Simulation summary

Formula  System  Functional  Remark  Fraction of drift momentum lost in surface scattering, 1 - p (0 if specular)  Excess resistivity × film thickness per surface, thick-film limit [μΩ cm nm]  Diffuse scattering cross section per defect [Å²]  Defect-induced increase in the resistivity-thickness product, scaled to a defect density of 1 nm⁻² [μΩ cm nm]
fcc-Ir(111) + 1 F adatom/cell  surface cell area 102 Å²  PBEsol + Boltzmann transport  the same calculation in r2SCAN missed its lab check  0.627  3.68  9.4  0.55